Calculated properties

[DFT-r2SCAN] TbMnO3 (terbium manganite) (Pnma, #62): shear modulus = 81 GPa, Young's modulus = 209 GPa
[r²SCAN+U] Al7 Cu4 Ge1 O16 (P2/m, #10): shear modulus = 84 GPa, Young's modulus = 221 GPa
[DFT-r2SCAN] Ge1 S3 Sc6 (C2/m, #12): shear modulus = 47 GPa, Young's modulus = 118 GPa
[r²SCAN+rVV10] Cs4KBi4 (C2/m): shear modulus = 6 GPa, Young's modulus = 15 GPa
[r²SCAN+U] Mo4 O24 P7 (P-1, #2): shear modulus = 43 GPa, Young's modulus = 110 GPa
[DFT-PBEsol] CaPdIn5 (P4/mmm): shear modulus = 27 GPa, Young's modulus = 71 GPa
[DFT-r2SCAN] L12 Ni3Ge: shear modulus = 99 GPa, Young's modulus = 257 GPa
[r²SCAN+rVV10] Er2 Ga3 Rh1 (Cm, #8): shear modulus = 47 GPa, Young's modulus = 122 GPa
[DFT-r2SCAN] rutile tantalum dioxide: shear modulus = 115 GPa, Young's modulus = 302 GPa
[r²SCAN+rVV10] Cu3AuAl4Te8 (P1): shear modulus = 25 GPa, Young's modulus = 66 GPa
[DFT-r2SCAN] Er2Sn2O7 (Fd-3m): shear modulus = 106 GPa, Young's modulus = 268 GPa
[DFT-r2SCAN] Hf3MoCu2 (Cmmm): shear modulus = 50 GPa, Young's modulus = 134 GPa